ωB97M-V//ωB97X-D3(BJ) predicts that the gas-phase dissociation Hf(CH2SiMe3)Cl3⁻ → HfCl3⁻ + CH2SiMe3 (remark: not checked against measurements) has a ΔE of dissociation at 0 K of 3.09 eV.
r²SCAN gives rock salt AlN with B on 8.33% of the cation sites (stress-free, one quasi-random Al44B4N48 cell) (remark: the same calculation in r2SCAN+rVV10 missed its lab check) an energy relative to the wurtzite phase of 411.7 meV per formula unit.